Computed values

Crystal & Space group & System & Theory & Remark & Mean electron effective mass [electron masses] & measured \\
\hline
ZnGa$_2$Te$_4$ & I-4, #82 & constrained to the CdGa$_2$Te$_4$ lattice & LDA & - & 0.09 & - \\
Li$_2$VNbO$_6$ & R3, #146 & - & PBE & doubtful & 2.72 & - \\
HfZr$_2$O$_6$ & Immm, #71 & - & PBE & - & 0.87 & - \\
ordered Mg$_{0.5}$Zn$_{0.5}$Te & P3m1, #156 & - & LDA & - & 0.11 & - \\
HfSiN2O & Cm & - & PBE & - & 1.14 & - \\
SiO2 & P6222 & +1.6% biaxial strain in the (10-10) plane, other dimensions held & GLLB-SC & - & 0.55 & SiO2 (amorphous): electron mass 0.5 m_e (film, tunnelling effective mass, thermally grown thin oxide, Fowler-Nordheim tunnelling) \\
ScIn$_2$GaO$_6$ & R3, #146 & - & PBE & - & 0.28 & - \\
Bi$_3$SbTe$_6$ & - & two-dimensional structure, biaxial in-plane strain ε = +1.6% & PBEsol & - & 0.09 & - \\
TiWO$_5$ & I4mm, #107 & - & PBEsol & doubtful & 0.35 & - \\
PbCdF$_4$ & P4/mmm, #123 & - & GLLB-SC & - & 0.58 & - \\
LiAsF$_6$ & R-3, #148 & constrained to the LiPF$_6$ lattice & PBE & - & 1.25 & - \\
ordered YIn$_{0.5}$Ga$_{0.5}$S$_3$ & P-6m2, #187 & - & LDA & doubtful: the gap is so narrow that the bands may be inverted & 0.17 & - \\
SnSi$_5$C$_6$ & Cm, #8 & (001) in-plane biaxial strain of +1.2% & GFN1-xTB (tight binding) & doubtful & 0.48 & - \\
ordered CdS$_{0.5}$Se$_{0.5}$ & R3m, #160 & (0001) in-plane biaxial strain of +0.5% & WC & - & 0.07 & - \\
ordered Sr$_{0.5}$Ca$_{0.5}$ZrO$_3$ & P4/mmm, #123 & - & PBEsol & - & 0.49 & - \\
WMoS4 & P-6m2 & - & GFN1-xTB (tight binding) & doubtful: it relaxed to a cell whose proportions differ from the given one's by over 8% & 0.85 & - \\